formula	symmetry	theory	result
monoclinic La1 Li1 Sr2 Te4	P2/m	r2SCAN+rVV10 shifted to the HSE06 gap	theoretical onset above band gap 0.96 eV; onset of direct absorption at 10 per μm 2.82 eV; direct absorption at 589 nm 0.073 per μm; efficiency of an ideal solar cell 0.5 μm thick by direct absorption 8.2 %
monoclinic H8 O8 Pt1 Sr2	P21/c	r2SCAN shifted to the HSE06 gap	refractive index at long wavelengths 1.76; electronic permittivity 3.09; refractive index at 589 nm 1.78; birefringence at long wavelengths 0.017; birefringence at 589 nm 0.017; Abbe number 42
orthorhombic ordered W0.5Mo0.5B	Pmc21	r²SCAN	mean interband ε2 from 800 to 2500 nm 51
trigonal C1 Cr1 Ga1 Mn1	P-3m1	r²SCAN	net moment 0.00 μB per atom
rhombohedral ordered RaTe0.5Se0.5	R-3m	r2SCAN+rVV10	nearest neighbours (Ra–Se) 3.44 Å; nearest neighbours (Ra–Te) 3.57 Å
orthorhombic Ba2 Cu1 Zn3	Fmmm	r²SCAN	nearest neighbours (Cu–Zn) 2.56 Å; nearest neighbours (Ba–Zn) 3.45 Å
tetragonal La1 Sb1 Sn2	P4/mmm	r2SCAN+rVV10	mean Bader charge (La) 1.40 e; mean Bader charge (Sn) -0.31 e; mean Bader charge (Sb) -0.77 e
orthorhombic Cu2 Ga3 Y3	Cmcm	r²SCAN	volume 20.1 Å³ per atom